| formula | symmetry | case | method | remark | isotropic part of the ²⁹Si hyperfine tensor [MHz] | ²⁹Si dipolar hyperfine coupling T (A∥ = a_iso + 2T) [MHz] |
|---|---|---|---|---|---|---|
| sinoite (disilicon dinitride oxide) | - | B-on-Si substitution next to antisite N on the O sublattice, charge +1, spin 1/2, about C1 symmetry, nucleus: Si with 1 O at 1.60 Å and 3 N at 1.70 to 1.81 Å, 2.68 Å from the atom with the most spin | r2SCAN on HSE06 geometries | the isotropic part lacks core polarization | -48.7 | -4.54 |
| Si (elemental silicon) | - | Sn substitutional next to a Ni interstitial, charge +1, spin 1/2, about Cs symmetry, nucleus: Si with 4 Si at 2.34 to 2.37 Å, 4.46 Å from the atom with the most spin, mean of 2 alike | DD-PBE0 on HSE06 geometries | sensitive to the k-mesh; the isotropic part lacks core polarization | -3.25 | -2.68 |
| 4H-carborundum | - | Ti-on-Si substitution next to a C interstitial, 4H polytype, charge -1, spin 1/2, on the quasi-cubic site of Si, about Cs symmetry, nucleus: Si with 4 C at 1.80 to 1.90 Å, 2.62 Å from the atom with the most spin, mean of 2 alike | HSE06 | the isotropic part lacks core polarization | -141 | -9.24 |
| quartz (silicon(IV) oxide) | P3_221 | S-on-O substitution next to an O interstitial, charge +1, spin 1/2, about C1 symmetry, nucleus: Si with 4 O at 1.58 to 1.69 Å, 2.82 Å from the atom with the most spin | DD-PBE0 on HSE06 geometries | the isotropic part lacks core polarization | 4.27 | -0.92 |
| zincblende Si0.5Ge0.5 | - | Ag-on-Si substitution, an ordered alloy, charge -2, spin 1/2, about C1 symmetry, nucleus: Si with 4 Ge at 2.39 to 2.41 Å, 6.06 Å from the atom with the most spin | PBEsol on HSE06 geometries | the isotropic part lacks core polarization | -13.8 | -2.87 |
| GaAs (gallium monoarsenide) | - | Si-on-Ga substitution next to a H interstitial, charge +1, spin 1/2, about C3v symmetry, nucleus: Si with 1 H at 1.54 Å and 3 As at 2.36 Å, part of the defect, 3.4 Å from the atom with the most spin | HSE06 | this charge is never the stable one; the isotropic part lacks core polarization | -237 | -27.0 |
| beta-trisilicon tetranitride | - | Hg-on-Si substitution, charge 0, spin 1, about Cs symmetry, nucleus: Si with 4 N at 1.72 to 1.73 Å, 1.73 Å from the atom with the most spin | PBEsol on HSE06 geometries | the isotropic part lacks core polarization | 8.72 | -0.32 |
| HfSiO4 (hafnium(IV) silicate) | I4_1/amd | La-on-Hf substitution next to a P-on-Si substitution, charge +1, spin 1/2, about C2v symmetry, nucleus: Si with 4 O at 1.61 to 1.62 Å, 1.62 Å from the atom with the most spin | PBEsol on HSE06 geometries | not a gapped ground state in this method; the isotropic part lacks core polarization | 7.93 | -0.07 |
| cubic diamond (carbon) | - | Mg substitutional next to a Si substitutional, charge +1, spin 1/2, about Cs symmetry, nucleus: Si with 3 C at 1.82 Å and 1 Mg at 2.23 Å, part of the defect, 2.38 Å from the atom with the most spin | r2SCAN on HSE06 geometries | probably depends on the cell's size; the isotropic part lacks core polarization | 33.9 | 1.70 |
| monoclinic ZrO2 | P21/c | Si on Zr's site next to interstitial O, charge -1, spin 1/2, about C1 symmetry, nucleus: Si with 4 O at 1.63 to 1.65 Å, part of the defect, 1.63 Å from the atom with the most spin | r2SCAN on HSE06 geometries | this charge is never the stable one; the isotropic part lacks core polarization | 9.06 | -2.22 |
| ZrSiO4 (zirconium(IV) silicate) | I4_1/amd | F-on-O substitution next to a Si-site vacancy, charge 0, spin 1/2, about Cs symmetry, nucleus: Si with 4 O at 1.62 to 1.64 Å, 4.33 Å from the atom with the most spin, mean of 2 alike | HSE06 | the isotropic part lacks core polarization | 0.57 | -0.13 |